Sr3Sc2O5S in P4/mmm, +2.25% biaxial strain in the (001) plane, other dimensions held / r2SCAN meta-GGA / lowest zone-center optical phonon frequency (negative if imaginary): -38.98 cm⁻¹ / mean high-frequency relative permittivity: 4.187 / zero-frequency electronic refractive index (directional average): 2.046 / birefringence (n_e − n_o): -0.005